DFT results

crystal  space group  case  method  remark  result
AlIn2AsSb2  P3m1, No. 156  (0001) biaxial strain, ε = +2%  PET-OMat-S (machine-learned potential)  -  strain-induced change in total energy 7.044 meV/atom; average in-plane stress (tensile positive) 1.711 GPa
AgBS2  C2/c, No. 15  -3% biaxial strain in (001), no Poisson relaxation  rVV10  -  strain-induced change in total energy 14.62 meV/atom; average in-plane stress (tensile positive) -4.202 GPa
hcp elemental ruthenium  -  uniaxial strain ε = +1.5% along [0001]  DFT-PBEsol  doubtful  strain-induced change in total energy 5.175 meV/atom
tetragonal SrC2  I4/mmm  -3% biaxial strain in the (001) plane  PBEsol+D3(BJ)  -  strain-induced change in total energy 14.91 meV/atom; average in-plane stress (tensile positive) -4.727 GPa